First-principles data

| crystal | space group | case | theory | remark | maximum zone-center phonon frequency (no LO-TO splitting) [cm^-1] |
|---|---|---|---|---|---|
| LaGa2 | P6/mmm | +1.5% biaxial strain in the (0001) plane | PET-OMat-S (machine-learned potential) | without LO-TO splitting | 219 |
| ZrTiTa2Si2 | Amm2 | - | PET-MAD-S 1.6 (machine-learned potential) | without LO-TO splitting | 383 |
| HfTiSe4 | P-4m2 | - | PET-OMat-S (machine-learned potential) | without LO-TO splitting | 237 |
| CeRu4P12 | Im-3, cubic | - | DFT (r2SCAN) | without LO-TO splitting | 424 |